{"compound": "Cu substituting for Ta in amorphous Ru₅₀Ta₅₀", "system": "averaged over sites", "method": "RPBE on r²SCAN geometries", "remark": "not checked against measurements; a learned potential made the glass; only 2 sites gave a value", "substitution energy relative to bulk Cu and bulk Ta [eV]": 0.89}
{"compound": "diamond cubic Si", "space_group": "Fd3̄m, cubic", "system": "Nb on a lattice site (Nb_Si), net magnetization 0 μB (q = +1), 1 μB (q = 0)", "method": "HSE06 hybrid DFT", "remark": "such values missed their lab check", "Franck–Condon relaxation energy in charge state +1 after a vertical transition from charge state 0 [eV]": 0.35, "Franck–Condon relaxation energy in charge state 0 after a vertical transition from charge state +1 [eV]": 0.31}